{"compound": "MoPd6Sn", "space_group": "P4/mmm, No. 123", "method": "r²SCAN", "formation enthalpy [eV per atom]": -0.23}
{"compound": "Ag2Mg(CO3)2", "space_group": "C2/m, No. 12", "method": "r²SCAN", "mean Bader atomic volume of silver [Å3]": 17.5, "mean Bader atomic volume of magnesium [Å3]": 4.6, "mean Bader atomic volume of carbon [Å3]": 2.9, "mean Bader atomic volume of oxygen [Å3]": 12.7}
{"compound": "Ti2TaIr", "space_group": "Ama2, No. 40", "method": "r²SCAN", "single-crystal elastic constant C11 [GPa]": 347, "single-crystal elastic constant C12 [GPa]": 128, "single-crystal elastic constant C13 [GPa]": 131, "single-crystal elastic constant C22 [GPa]": 311, "single-crystal elastic constant C23 [GPa]": 181, "single-crystal elastic constant C33 [GPa]": 310}
{"compound": "CaYPd5Ge2", "space_group": "P4/mmm, No. 123", "method": "r²SCAN", "reflectance (λ = 450 nm) [%]": 47, "reflectance (λ = 550 nm) [%]": 58, "reflectance (λ = 633 nm) [%]": 66, "reflectance (λ = 650 nm) [%]": 67}
{"compound": "BaPd2S3", "space_group": "P41212, No. 92", "method": "r²SCAN", "formation enthalpy [eV per atom]": -1.10}
{"compound": "C12H12N2O4", "space_group": "Cc, No. 9", "method": "r2SCAN+rVV10", "number of electrons in occupied 2p states per N atom": 3.4, "normalized first moment of the occupied N 2p projected density of states about the VBM [eV]": -5.84}
{"compound": "SrCaMnSe3", "space_group": "Cmcm", "method": "r2SCAN+rVV10 shifted to the HSE06 gap", "optical absorption edge at 1 μm⁻¹ (direct transitions only) [eV]": 3.28, "theoretical onset–gap separation (E_onset − E_gap) [eV]": 0.52, "optical absorption edge at 10 μm⁻¹ (direct transitions only) [eV]": 3.45, "direct optical absorption coefficient α at λ = 589 nm [per μm]": 0.00, "theoretical maximum power conversion efficiency of a 0.5 μm thick solar cell from direct absorption [%]": 2.6}
{"compound": "Na2LiI3", "space_group": "Immm, No. 71", "method": "r2SCAN+rVV10", "m_e* (DOS) [m0]": 0.29, "effective density of states for electrons at T = 300 K [per cm³]": 3.9e+18, "energy offset of the second conduction band from the first [eV]": 1.10, "hole effective mass [m0]": 1.5, "hole DOS effective mass [m0]": 3.8, "effective density of states in the valence band at 300 K [per cm³]": 1.9e+20}
{"compound": "CaTiF6", "space_group": "R-3, No. 148", "method": "r²SCAN", "minimum titanium–fluorine bond distance d_min [angstrom]": 1.87, "minimum calcium–fluorine bond distance d_min [angstrom]": 2.25}
{"compound": "LiCrBO3", "space_group": "P-1, No. 2", "method": "r2SCAN+U shifted to the HSE06 gap", "long-wavelength refractive index": 1.74, "clamped-ion dielectric permittivity ε(∞)": 3.04, "refractive index at 589 nm": 1.77, "zero-frequency electronic birefringence Δn(0)": 0.049, "optical anisotropy Δn (589 nm)": 0.054, "Abbe coefficient": 41}
{"compound": "La2Pt3CuSi4", "space_group": "P-4m2, No. 115", "method": "r²SCAN", "reflectance (λ = 450 nm) [%]": 40, "reflectance (λ = 550 nm) [%]": 43, "reflectance (λ = 633 nm) [%]": 45, "reflectance (λ = 650 nm) [%]": 45}
{"compound": "SrPdCuAs2", "space_group": "P4/nmm, No. 129", "method": "r²SCAN", "number of electrons in occupied 4d states per Pd atom": 9.2, "occupied Pd 4d band center relative to the Fermi level [eV]": -3.69, "number of electrons in occupied 3d states per Cu atom": 9.8, "occupied Cu 3d band center relative to the Fermi level [eV]": -2.90, "number of electrons in occupied 4s states per As atom": 1.7, "occupied As 4s band center relative to the Fermi level [eV]": -11.18}
{"compound": "Y2ScMg", "space_group": "P4/mmm, No. 123", "method": "r²SCAN", "G [GPa]": 23.7, "modulus of elasticity [GPa]": 60.2, "Poisson's ratio": 0.27, "density [g/cc]": 3.59, "hydrostatic bulk modulus [GPa]": 43.0, "universal anisotropy": 4.0}
{"compound": "AcBiAs2", "space_group": "Pm", "method": "r2SCAN+rVV10", "E_hull [meV atom⁻¹]": 54, "E_coh [eV per atom]": 3.99, "density [g/cc]": 7.71, "formation energy per atom including spin-orbit coupling [eV per atom]": -0.828}
{"compound": "RbHgRhF6", "space_group": "P312, No. 149", "method": "r²SCAN", "minimum rhodium–fluorine bond distance d_min [angstrom]": 1.98, "minimum mercury–fluorine bond distance d_min [angstrom]": 2.33, "minimum rubidium–fluorine bond distance d_min [angstrom]": 2.80}
{"compound": "Nb4MnRu3", "space_group": "P4/mmm, No. 123", "method": "r²SCAN", "average Bader charge of Nb [e]": 1.03, "average Bader charge of Mn [e]": -0.66, "average Bader charge of Ru [e]": -1.15}
{"compound": "Cs3RbTl2H6", "space_group": "P-3m1, No. 164", "method": "r2SCAN+rVV10", "number of electrons in occupied 6p states per Tl atom": 1.9, "normalized first moment of the occupied Tl 6p projected density of states about the VBM [eV]": -1.62, "number of electrons in occupied 1s states per H atom": 1.3, "normalized first moment of the occupied H 1s projected density of states about the VBM [eV]": -2.64}
{"compound": "La2Pt4AuAl3", "space_group": "P-4m2", "method": "r²SCAN", "formation enthalpy [eV per atom]": -1.08}
{"compound": "SrTeO4", "space_group": "I41/a, No. 88", "method": "r2SCAN shifted to the HSE06 gap", "ordinary refractive index at 589 nm": 1.87, "refractive index along the c axis at 589 nm": 1.84}
{"compound": "Ru2AlGe", "space_group": "Pmma, No. 51", "system": "99Ru Mössbauer resonance", "method": "r²SCAN", "average isomer shift relative to Ru metal [mm/s]": -0.53}
{"compound": "BaLaPdSe3", "space_group": "Cmcm", "method": "r2SCAN+rVV10", "number of electrons in occupied 5p states per Ba atom": 6.0, "occupied Ba 5p band center relative to the Fermi level [eV]": -12.80, "number of electrons in occupied 5d states per La atom": 1.9, "number of electrons in occupied 4f states per La atom": 0.2, "occupied La 4f band center relative to the Fermi level [eV]": -1.34, "number of electrons in occupied 4d states per Pd atom": 9.2}
{"compound": "AgClF2", "space_group": "P-1, No. 2", "method": "r2SCAN+rVV10", "formation enthalpy [eV per atom]": -0.95}
{"compound": "C8H4N16O2", "space_group": "P21/c", "method": "r2SCAN+rVV10", "formation enthalpy [eV per atom]": 0.35}
{"compound": "LiUBr5", "space_group": "C2/c, No. 15", "method": "r2SCAN+U shifted to the HSE06 gap", "optical absorption edge at 1 μm⁻¹ (direct transitions only) [eV]": 3.54, "theoretical onset–gap separation (E_onset − E_gap) [eV]": 0.48, "optical absorption edge at 10 μm⁻¹ (direct transitions only) [eV]": 4.16, "direct optical absorption coefficient α at λ = 589 nm [per μm]": 0.00, "theoretical maximum power conversion efficiency of a 0.5 μm thick solar cell from direct absorption [%]": 1.5}